Calculated properties

amorphous indium gallium zinc oxide with an atomic ratio of In:Ga:Zn = 5:1:6, O atom (bonded to 1 In, 1 Ga and 1 Zn; 2.31 Å from the defect) at interstitial H (charge +1; as a hydroxyl; nearest metals In at 2.6 Å, In at 2.7 Å, In at 2.7 Å, Zn at 2.9 Å and Ga at 2.9 Å); DFT (r2SCAN) (remark: such values missed their lab check; a learned potential made the glass; includes a lasting rearrangement of the glass); ¹⁷O quadrupole coupling constant (C_Q) 4.18 MHz; η (EFG) 0.03
product adduct Sn(N(CH3)2)3Cl···HN(CH3)2 of the gas-phase protolysis of Sn(N(CH3)2)4 by HCl, spin singlet; ωB97X-D3(BJ); ΔS(298 K, 1 bar) relative to separated reactants -142.1 J/(mol K); overall charge on the first reactant's atoms by Hirshfeld (stockholder) partitioning 0.12 e
free-standing (011) slab of polar orthorhombic (Pca21) HfO2 with 8 cation layers, polar axis: c, biaxial strain: -1.5%, adsorbates per 36 Å² cell: 1 OH⁻ (positive face) + 1 H⁺ (negative face); r2SCAN+rVV10 (remark: not checked against measurements; the bare film is only metastable); E_ads per charge pair put on the faces of the bare film by taking up H2O (negative if favourable) -3.958 eV
HfZrO4 [Pc], Mg on Hf's site next to a vacancy of O, on the O site with 2 Hf + 2 Zr neighbours at a mean 2.19 Å, net spin 1 μB at charge -1 and 0 μB at charge -2, in a metastable form at charge -1; DD-r2SCAN (remark: the host also self-traps holes; such values missed their lab check); 0 K emission peak width (FWHM) for capture of a VBM hole by the -2 charge state 0.50 eV
a free-standing (0001) film of 6 cation layers cut from hexagonal (P-3m1) La2O3, indexed on a 3.9 × 3.9 × 6.1 Å cell, 2×2 cell, bare, doped with 2 N for O and 1 O vacancy per 53 Å² cell, dopants in the second cation layer; one-shot HSE06 on r2SCAN+rVV10 orbitals and geometries (remark: the same calculation in r2SCAN+rVV10 missed its lab check); segregation energy relative to the middle of the film (negative if favorable) 0.030 eV per N
reaction Ir(EtCp)(chd)* → Ir(cyclo[C(CHCH3)CHCHCHCH])(chd)* + H* on Ir(111) precovered with 5.6 NH per nm², 1.61 nm² cell, chd: 1,3-cyclohexadiene; RPBE//rev-vdW-DF2 (remark: the layer rearranges into a lower form than its reference; the barrier may be too high, as the path starts above the reactants' lowest state; counts from the reactant's rearranged layer; the top may be too high, as its layer is in a higher form than the reactant's; the search may have missed a lower arrangement of the layer; the reactant is unbound in this method, so this means little); transition-state energy relative to the adsorbed reactant 1.65 eV
zincblende GeSi, oxygen-phosphorus pair (O_{i}–P_{Ge}), an ordered alloy, charge -1, C2v symmetry, atom: the defect's O, with 2 Si as neighbours; DFT (r2SCAN); Si–O–Si bond angle 128 °
α-aluminium oxide, gallium-fluorine pair (Ga_{Al}–F_{O}), charge 0, spin 1/2, about C1 symmetry, nucleus: Al with 6 O at 1.82 to 1.99 Å, 3.62 Å from the atom with the most spin; DD-PBE0 on HSE06 geometries (remark: this charge is never the stable one); ²⁷Al quadrupolar coupling constant -3.96 MHz; integrated spin magnetization in the atom's Voronoi volume 0.003 electrons